Computed values

- TaAu4 (C2/m), Cd substituting for Au (site 2 of 2), 1 in 24: PBEsol density of states within about 0.4 eV of the Fermi level 0.651 states/eV per atom